Task: estimate the r2SCAN+rVV10 result for PaTaO₅ (C2/c).
Answer: formation enthalpy -3.5 eV/atom

Task: estimate the DFT (r2SCAN) result for CdAl₄As₄S (P1).
Answer: formation enthalpy -0.7 eV/atom

Task: estimate the hybrid DFT (HSE06) result for InAlP2 (P-4m2).
Answer: formation enthalpy -0.5 eV/atom

Task: estimate the DFT (r2SCAN) result for L12 TiZn3 (Pm-3m).
Answer: formation enthalpy -0.2 eV/atom